crystal, space group, method, result
Th₂AsON, "P3m1, No. 156", HSE06, electron Fermi-surface complexity factor calculated with the HSE06 hybrid functional 0.9; HSE06 electron effective mass along the lightest direction 0.75 m₀; HSE06 electron effective mass along the heaviest direction 0.81 m₀; min[E_CB2(k) − E_CB1(k)] for k near the CBM (HSE06) 1.62 eV; assured Fermi surface complexity factor for electrons from HSE06 0.9; assured electron density-of-states effective mass (HSE06) 0.73 m₀
BaPb(BO3)2, R-3, HSE06, electron Fermi-surface complexity factor calculated with the HSE06 hybrid functional 1.2; HSE06 electron effective mass along the lightest direction 0.65 m₀; HSE06 electron effective mass along the heaviest direction 3.31 m₀; assured Fermi surface complexity factor for electrons from HSE06 1.2; assured electron density-of-states effective mass (HSE06) 1.03 m₀; smallest HSE06 direct gap between the first and second conduction bands near the band edge (up to 5 eV) 3.63 eV